First-principles data

With PBEsol, we obtain for Si: the Si(001) surface with 2 F and 1 Si added, structure ca9579 an energy difference ΔE with respect to the starting configuration of -3.19 eV.